Computed values

Task: estimate the r2SCAN+rVV10 result for Sc2PtSn (space group Fm-3m).
Answer: net spin moment 0.00 μB/atom

Task: estimate the DFT-r2SCAN result for a (02-21)-oriented Hf2ZrFe9 surface (space group R-3m).
Answer: surface energy 2.45 J m⁻²

Q: What does r2SCAN+U give for CuFeO(PO4) (space group Pnma)?
A: The largest atom-resolved magnetic moment is 3.94 μ_B, the μ_0M_s is 0.00 T and the min(E_non-FM) − E_FM is -59 meV per magnetic atom.

Q: What does HSE06 with spin-orbit coupling give for Bi3SbTe6 (space group R-3m)?
A: The calculated E_gap is 0.08 eV.

Task: estimate the DFT-r2SCAN result for BaTb2MgO5 (space group Pnma).
Answer: mean linear thermal expansion coefficient at 300 K within the full quasi-harmonic approximation (r2SCAN) 10.7 ×10⁻⁶ K⁻¹ and degree of cancellation of the positive thermal expansivity contribution by negative-γ phonon modes at T = 300 K (r2SCAN meta-GGA) 0.00 %

Task: estimate the DFT-r2SCAN result for a (101)-oriented Hf2Ta2C3 surface (space group C2/m).
Answer: surface energy 2.33 J m⁻²

Task: estimate the r2SCANh result for Li16Tl15Zn16PtS32 (space group P1).
Answer: calculated E_gap 1.71 eV

Task: estimate the DFT-r2SCAN result for Y12Pd5In (space group Immm).
Answer: ΔH_f -0.61 eV per atom

Task: estimate the r2SCAN+rVV10 result for a (0001)-oriented MgBe2As2 surface (space group P-3m1).
Answer: ionisation energy 4.71 eV

Task: estimate the DFT-r2SCAN result for Bi3AsTe6 (space group R3m).
Answer: m*_DOS,e 0.38 mₑ, valence-band DOS effective mass 0.10 mₑ, average effective mass of holes with the r²SCAN functional 0.10 mₑ, smallest vertical gap to the next band up among states near the conduction band edge 0.14 eV, m*_e along the lightest axis 0.24 mₑ and maximum directional electron effective mass 0.68 mₑ

Task: estimate the r2SCAN+U result for Li4MnW3O12 (space group P2).
Answer: largest atom-resolved magnetic moment 4.14 μ_B, μ_0M_s 0.00 T and min(E_non-FM) − E_FM -1 meV per magnetic atom

Task: estimate the r2SCAN+rVV10 result for the (11-20) surface of SrInGeH (space group P3m1).
Answer: surface energy 0.92 J m⁻²

Q: What does r2SCAN+rVV10 give for ScTi5N6 (space group C2/m)?
A: The ΔH_f is -2.06 eV per atom.

Q: What does DFT-r2SCAN give for Sc5CO5 (space group C2/m)?
A: The density ρ is 4.01 g cm⁻³, the energy above the convex hull of competing phases is 57 meV atom⁻¹, the cohesion energy is 6.91 eV per atom and the density of states at the Fermi level is 0.18 per eV per atom.

Q: What does r2SCAN+D4 give for NbTeSe (space group P21/m)?
A: The sliding energy barrier is 2.62 meV/Å^2 and the interlayer sliding barrier (at the harder gap if there are two) is 2.62 meV/Å^2.

Task: estimate the the study of doping limits (r2SCAN, against HSE06's band edges) result for CsTmW2O8 (space group C2/c).
Answer: E_pin(p-type) − E_VBM 1.44 eV and n-type pinning energy below the CBM 0.65 eV